{"compound": "amorphous InGaZnO_x (In/Ga/Zn molar ratio 2/1/3)", "system": "O atom (neighbours Zn at 1.91 Å (which has 4 O), Zn at 1.92 Å (4 O), Zn at 1.98 Å (4 O), Zn at 2.07 Å (4 O)), melt-quench model no. 4, without defects, 1 eV smearing, energy calibration from the experimental ZnO peak position", "method": "LAK with a full core hole on r2SCAN geometries", "remark": "not checked against measurements; a learned potential made the glass", "O K-edge absorption intensity at the top of peak 1 of 2 (as a cross section) [Mb]": 1.04, "oxygen K-edge photoabsorption cross section at peak 2 of 2 [Mb]": 0.81}
{"compound": "alpha-Al2O3", "space_group": "R-3c", "system": "La on Al's site next to Y on Al's site, charge -1, spin 1/2, about C1 symmetry, nucleus: Al with 6 O at 1.78 to 2.06 Å, 4.89 Å from the atom with the most spin", "method": "hybrid DFT (HSE06)", "remark": "the isotropic part lacks core polarization", "²⁷Al principal hyperfine constant Aii (smallest in magnitude) [MHz]": 44.8, "intermediate-magnitude principal component of A(²⁷Al) [MHz]": 44.9, "largest-magnitude principal value of the ²⁷Al hyperfine tensor [MHz]": 49.9}
{"compound": "a shorted capacitor of polar (Pca21) Hf0.5Zr0.5O2 (111) between Pt(111) electrodes", "system": "6 cation planes thick, ordered alloy, fcc Pt strained to fit the film, abrupt single-domain model, polarization counted from cubic fluorite, with 1/2 N added for each outermost cation at its top interface, polarized away from the top interface, at the interface that the polarization points away from", "method": "r2SCAN+rVV10", "remark": "not checked against measurements; an electrode reconstructed", "areal number density of film Hf to electrode Pt contacts [per nm²]": 2.2, "minimum d(Hf–Pt) across the interface (film Hf, electrode Pt) [Å]": 3.61, "average Hf(film)–Pt(electrode) contact distance [Å]": 3.61}
{"compound": "α-quartz silica", "space_group": "P3221, #154", "system": "Mg_Si-Vac_O complex, total magnetic moment 0 μB for q = 0 and 1 μB for q = -1, metastable configuration at q = -1", "method": "DFT (r2SCAN)", "remark": "this method missed its lab check", "(-/0) defect level above the top of the valence band [eV]": 4.55, "(-/0) defect level below the bottom of the conduction band [eV]": 2.06}
{"compound": "hydroxylated m-HfO2(-111) slab with 2.3 singly coordinated and 2.3 bridge-bonded OH groups per nm² of surface", "system": "Si atom (bonded to 3 H, and to O of the surface) of intact adsorbed SiH3Cl, coverage = 0.76/nm2", "method": "r2SCAN+rVV10", "remark": "partly dissociated, with a bond stretched by over 18%; at best metastable, as a reacted form is lower", "smallest bond length d(Si–H) [Å]": 1.46, "longest Si–H bond length [Å]": 1.55, "interatomic distance of the Si-O bond (adsorbate to substrate) [Å]": 1.69, "height above the topmost non-hydrogen atom of the adsorbate-free surface [Å]": 0.6}
{"compound": "elementary step Mo(CO)6* → Mo(CO)5* + CO* on the Si-terminated tetragonal MoSi2(112) slab bearing 4.8 CH3 species per nm²", "system": "supercell area of 1.65 nm²", "method": "harmonic transition-state theory on rev-vdW-DF2", "remark": "this method missed its lab check on clean surfaces' barriers; the surface itself rearranges; the layer rearranges into a higher form than its reference, and a lower one may exist; may be too fast, as any rise to the separated fragments isn't counted", "log10 of the forward rate constant in s⁻¹ at 200 °C": -18.8, "log10 of the forward rate constant in s⁻¹ at 300 °C": -13.6, "log10 of the forward rate constant in s⁻¹ at 400 °C": -10.0, "log10 of the reactive uptake coefficient at 300 °C, excluding site blocking by the layer": -27.8}
{"compound": "wurtzite aluminum nitride", "space_group": "P63mc, #186", "system": "Li_Al", "method": "hybrid DFT (HSE06)", "remark": "the host's gap may be too narrow", "(0/+) defect level above the top of the valence band [eV]": 0.40, "(0/+) defect level below the bottom of the conduction band [eV]": 5.19}
{"compound": "fluorinated (-111) facet of m-HfO2 carrying 18.3 F per square nanometre", "system": "reaction Hf(NH2)* + F* + NH3(g) → Hf(NH2)2* + HF(g) at a top Hf atom (originally bonded to 6 F; already out on the surface, 6.3 Å from its lattice site), reconstructed surface, 1.31 nm² cell", "method": "RPBE//r2SCAN+rVV10", "remark": "not checked against measurements; the surface has many rebuilt forms, and lower ones may exist; the surface is metastable, as it has a lower form", "ΔE_uptake of the ligand [eV]": 1.93}
{"compound": "P-4m2 phase of GaAlAs2 with silicon substituted for 3.12% of its arsenic atoms (6.8×10²⁰ dopants per cm³)", "system": "ordered alloy supercell, periodic charge-neutral doping, pristine r2SCAN lattice constants, SOC not included", "method": "DFT (r2SCAN)", "remark": "not checked against measurements", "EF depth below EV (undoped host in the RBA, same hole density p) [eV]": 0.186, "D(EF) for rigid bands of the pure host at matched hole density [per eV per cm³]": 5.9e+21}
{"compound": "(001) face of bare monoclinic ZrO2", "system": "ordered monolayer of the phosphonic acid C18H39O3P (R-PO(OH)2 → RPO3H* + H*, R = octadecyl, H* on a surface anion)", "method": "r2SCAN+rVV10 on rev-vdW-DF2 geometries", "remark": "not checked against measurements; the surface may rebuild to a lower form; a small difference, which magnifies errors; at one density or more, includes a rearrangement of the surface; at one density or more, protons moved, so the layer isn't quite the equation's product", "reaction energy per additional molecule as coverage goes from 2.48 to 3.73 nm⁻² (negative if favourable) [eV]": -4.3}
{"compound": "zircon-type hafnium silicate", "system": "N_O-Vac_O complex, charge +2, Cs symmetry, local vibrational mode: the only one, mainly a stretch of Si-N, in a phonon gap", "method": "DFT (r2SCAN)", "remark": "its lab check passed, but had no case like this", "harmonic wavenumber ν̃ [cm-1]": 815, "ν̃_harm (¹⁴N → ¹⁵N at the defect's N) [cm-1]": 797, "ω_harm (²⁸Si → ³⁰Si at one Si 1.76 Å from defect N) [cm-1]": 809}
{"compound": "additional phosphorus atom in the amorphous W36Si14N50 matrix", "system": "inserted into the largest voids, then relaxed, average over sites", "method": "DFT (r2SCAN)", "remark": "this method missed its lab check; a learned potential made the glass; some hops end in hardly any well; some hops don't start from their lowest state; the glass settled further at some sites; single hops understate the barrier to diffusion", "single-hop diffusion barrier, easiest hop [eV]": 1.31, "solution energy at the easiest hop's saddle against bulk P [eV]": 1.58}
{"compound": "gas-phase protolysis TaH2Cp2(OH) + H2O → TaHCp2(OH)2 + H2", "method": "PBE0-D3(BJ)//ωB97X-D3(BJ)", "remark": "the same calculation in ωB97M-V missed its lab check on activation energies; part of the path wasn't followed, so the barrier may be higher", "enthalpy of activation at 298 K (singlet pathway, from separated reactants) [kJ/mol]": 87.2}
{"compound": "one additional Ar atom incorporated in an amorphous WN matrix", "system": "in one cell, at the highest saddle of the easiest endless path, with nearby atoms W 2.22, N 2.35, N 2.41, W 2.47, N 2.54 Å away", "method": "DFT (r2SCAN)", "remark": "a learned potential made the glass; no mode is imaginary here, as the unstable one also moves the host", "Ar vib. freq. (lowest of 3, fixed host) [cm-1]": 187, "middle of the three Ar normal-mode frequencies in a rigid host [cm-1]": 281, "highest of the three normal-mode frequencies of argon in a rigid host [cm-1]": 477}
{"compound": "ruthenium on the Al sublattice at the Σ3 (111)[1-10] symmetric tilt grain boundary in NiAl with the CsCl structure", "system": "solute coverage of 1.76 nm⁻²", "method": "DFT (r2SCAN)", "minimum Ru-Ni distance [Å]": 2.62, "minimum Ru-Al distance [Å]": 2.85, "Bader charge of the Ru solute [e]": -0.53, "GB expansion along the plane normal, referenced to the clean GB [Å]": -0.03}
{"compound": "the reaction Al(CH3CH(CH2)CH3)3F* → Al(CH3CH(CH2)CH3)3* + F* on Al/Ru-terminated RuAl(110)", "method": "RPBE//rev-vdW-DF2", "transition-state energy relative to the adsorbed reactant [eV]": 0.80}
{"compound": "interstitial O in amorphous In-Ga-O with an In/Ga atomic ratio of 1/5", "system": "charge -2, as an oxide ion, with O bonded to Ga at 1.95 Å, Ga at 1.97 Å, Ga at 1.98 Å, In at 2.19 Å", "method": "DFT (r2SCAN)", "remark": "a learned potential made the glass", "highest harmonic vibrational frequency of the defect atoms (host fixed) [cm-1]": 560, "Bader charge on that O atom [e]": -1.31}
{"compound": "SiC", "space_group": "P63mc", "system": "F on C's site at the Si core of the basal 90° Shockley partial, 4H polytype, Burgers vector 1/3⟨1-100⟩, line along ⟨11-20⟩, glide plane (0001), core structure: glide set, with the single-period reconstruction, one defect per 12.3 Å of line", "method": "DFT (r2SCAN)", "remark": "this method missed its lab check in Si; the clean core has a lower form, which was corrected for", "defect–dislocation interaction energy at defect charge q = +1, with attraction counted as positive [eV]": 2.25, "defect–dislocation interaction energy at defect charge q = 0, with attraction counted as positive [eV]": 2.95, "defect–dislocation interaction energy at defect charge q = -1, with attraction counted as positive [eV]": 3.73}
{"compound": "zinc selenide", "space_group": "F-43m, #216", "method": "DFT (r2SCAN)", "a-axis lattice constant [Å]": 5.668, "experimental value": "a = 5.668 Å (300 K)"}
{"compound": "amorphous In-Ga-Zn oxide (In:Ga:Zn = 2:3:1)", "system": "O atom (bonded to 2 In and 1 Ga; 3.28 Å from the defect) at interstitial H (charge -1; as a hydroxyl; nearest metals Ga at 2.3 Å, Ga at 2.3 Å, Ga at 2.7 Å, In at 2.8 Å and In at 2.9 Å)", "method": "DFT (r2SCAN)", "remark": "not checked against measurements; a learned potential made the glass; metals trap two of the electrons, and in HSE06 such forms are almost never as stable as charge +1; without the cell's charged background, about 0.2 eV higher per unit of positive charge; with the core hole its sign may differ", "O 1s XPS binding energy shift (initial-state approximation) referenced to the mean of all O sites in the defect-free film [eV]": 0.15, "initial-state ΔBE(O 1s) vs. the same atom without the defect [eV]": -0.05}
{"compound": "cubic ZnS (F-43m) with Cl/(Cl+S) = 6.25% (1.6×10²¹ cm⁻³)", "system": "non-SOC calculation, ordered array of neutral impurities, host at its undoped r2SCAN lattice constants", "method": "HSE06 on r2SCAN geometries", "remark": "this method missed its lab check; the sampled k-points may miss some valleys", "upward shift of the absorption onset energy (pristine host, same electron density, uniform neutralising background) [eV]": 1.252, "electron effective mass from the plasma frequency (undoped host in jellium, same n) [m₀]": 0.462, "bare plasma frequency ωp of the dopant-free host with equally many electrons in jellium [eV]": 2.18}
{"compound": "amorphous InZnO_x (In/Zn = 1/3)", "system": "Zn atom (bonded to 4 O; 3.94 Å from the defect) at an O vacancy (charge 0; the missing O was bonded to 4 Zn; nearest metals Zn at 1.2 Å, Zn at 1.5 Å, Zn at 2.6 Å, Zn at 3.0 Å and Zn at 3.0 Å)", "method": "LAK on r2SCAN geometries", "remark": "such values missed their lab check; a learned potential made the glass; it may ionize in a larger cell; includes a lasting rearrangement of the glass", "⁶⁷Zn C_Q [MHz]": -12.9}
{"compound": "amorphous InGaO_x (In/Ga = 2/1)", "system": "O atom (neighbours In at 2.08 Å (which has 5 O), In at 2.15 Å (5 O), In at 2.24 Å (6 O)), melt-quench model no. 4, without defects, 1 eV smearing, energy calibration from the experimental ZnO peak position", "method": "r2SCAN with a full core hole", "remark": "such values missed their lab check; a learned potential made the glass", "O K-edge absorption onset at a cross section of 0.25 Mb [eV]": 530.50, "O K-edge XAS intensity-weighted average energy (IWAE, 528–548 eV) [eV]": 537.84, "O K-edge XAS peak position (1st of 3 peaks) [eV]": 532.0, "O K-edge NEXAFS peak energy (2nd peak out of 3) [eV]": 536.2, "position of the 3rd of 3 oxygen K-edge X-ray absorption peaks [eV]": 537.6}
{"compound": "reaction SiH3N(CH3)2* → N(CH3)2* + SiH3* on Si-terminated C54-TiSi2(111) precovered with 17.6 Ti per nm²", "system": "supercell area of 1.36 nm²", "method": "rev-vdW-DF2", "remark": "this method missed its lab check on clean surfaces' barriers; the program warned about an electronic state", "transition-state level on the energy profile, with the gas-phase reactant as zero [eV]": -2.52}